rev-vdW-DF2 predicts that a bilayer of GaSe-type Ga2SeTe (Te-Ga-Ga-Se from the bottom) on GaSe-type Ga2SeTe (Se-Ga-Ga-Te from the bottom) in AbbA AccA stacking (site letters run upward through the stack, cations lowercase and anions uppercase) (remark: not checked against measurements; sensitive to the choice of valence shells) has a ΔE w.r.t. AbbA BaaB stacking of 81.32 meV per unit cell and an interlayer distance between facing atomic planes of 4.185 Å.

LDA gives a bilayer of GaSe-type Ga2SSe (S-Ga-Ga-Se from the bottom) on GaS midway between AbbA BaaB and AbbA CbbC stacking (sites lettered from the bottom, anions in capitals, strained to a common lattice) (remark: not checked against measurements) a ΔE w.r.t. AbbA BaaB stacking of 14.10 meV per unit cell, an interlayer distance between facing atomic planes of 3.141 Å and a change in electrostatic potential from the bottom vacuum to the top vacuum of 210.7 mV.

optB86b-vdW gives a bilayer of GaSe-type Ga2SSe (Se-Ga-Ga-S from the bottom) on GaSe midway between AbbA BaaB and AbbA CbbC stacking (stacking listed bottom to top, anions in uppercase, layers strained to a common in-plane lattice constant) (remark: not checked against measurements; sensitive to the choice of valence shells) a ΔE w.r.t. AbbA BaaB stacking of 13.43 meV per unit cell and an interlayer distance between facing atomic planes of 3.343 Å.

optB86b-vdW gives a bilayer of GaSe-type GaInS2 (S-Ga-In-S from the bottom) on GaSe in AbbA CbbC stacking (stacking listed bottom to top, anions in uppercase, layers strained to a common in-plane lattice constant) (remark: not checked against measurements; sensitive to the choice of valence shells) a ΔE w.r.t. AbbA BaaB stacking of -3.87 meV per unit cell and an interlayer distance between facing atomic planes of 3.094 Å.

rev-vdW-DF2 predicts that a bilayer of GaSe-type GaInSe2 (Se-Ga-In-Se from the bottom) on GaSe-type GaInSe2 (Se-In-Ga-Se from the bottom) in AbbA AccA stacking (sites lettered from the bottom, anions in capitals) (remark: not checked against measurements; sensitive to the choice of valence shells) has a ΔE w.r.t. AbbA BaaB stacking of 75.81 meV per unit cell and an interlayer distance between facing atomic planes of 3.863 Å.